* YIn4N5 [I4/m], +1.5% biaxial strain in the (001) plane, other dimensions held: mBJ electron band mass 0.16 m₀
* Sr2MnCrO6 [P4/mmm]: GGA-PBEsol D(E) averaged from about 0.2 eV below to about 0.2 eV above EF 0.435 states/eV per atom, spin polarisation of the electronic states near the Fermi level 93.82 %, largest single-site spin moment (m_max) 2.553 Bohr magnetons
* Hf3WO8 [Pmmm]: CHGNet 0.3.0 (machine-learned potential) volume per atom 11.0 Å³/atom
* ordered Hf0.6Zr0.4O2 [R-3m], +3% biaxial strain in the (10-10) plane: GGA-PBEsol volume per atom 11.0 Å³/atom